At the DFT (r2SCAN) level, a Zn atom (bonded to 5 O at 1.98 to 2.25 Å) in InGaZnO4 in the amorphous state (no defects, quench #8) (remark: such values missed their lab check; a learned potential made the glass) shows a C_Q(⁶⁷Zn) of -16.8 MHz and a η (EFG) of 0.49.